{"formula": "Ti5Si3", "sg": "P63/mcm, hexagonal", "case": "added In atom, in a Si site, the original Si pushed off it", "xc": "r2SCAN", "In site moment, m(In) [μ_B]": 0, "trace of the relaxation volume tensor [Å³]": 22.3, "d_min(In-Ti) [Å]": 2.70, "d_min(In-Si) [Å]": 2.99}